Computed values

When HfGeSi4N8 (Pm) ((001) biaxial strain, ε = -2.4%) is calculated with GFN1-xTB (tight binding), the energy difference ΔE with respect to the unstrained lattice is 11.86 meV per atom and the mean biaxial stress (tension positive) is -6.774 GPa.
We ran PBE+D3(BJ) on Hf3Zr2S5Te5 (P3m1) (+0.5% biaxial strain in the (0001) plane) and found that its energy difference ΔE with respect to the unstrained lattice is 0.345 meV per atom and its mean biaxial stress (tension positive) is 0.581 GPa.
When VPtS2Se2 (P3m1) (with the lattice vectors of SnPtS2Se2) is calculated with DFT (PBE), the net spin moment is 0.2 μ_B/atom.
We ran r2SCAN meta-GGA on trimagnesium diarsenide (Mg3As2) (Pn-3m) ((001) biaxial strain, ε = +0.8%) and found that its computed electronic band gap is 1.1 eV. As measured, unstrained Mg3As2 (cubic, Ia-3) has a band gap of 2.6 eV.
We ran DFT (PBE) on Ag3AuCl4 (P-43m) (remark: doubtful) and found that its direction-averaged optical dielectric constant is 4.586 and its orientationally averaged refractive index in the long-wavelength limit is 2.141.
We ran rigid-ion Morse (force field) on ordered Ge0.25Si0.75O2 (C2) and found that its volume per atom is 14 Å³/atom.
We ran PET-MAD-S 1.6 (machine-learned potential) on ScInN2 (P4/mmm) (-0.5% uniaxial strain along [110]) and found that its energy difference ΔE with respect to the unstrained lattice is 0.271 meV per atom and its σ (uniaxial, tension positive) is -1.419 GPa.
When Al2PAs (P3m1) is calculated with PBE+D3(BJ), the computed Eg (direct) is 1.782 eV.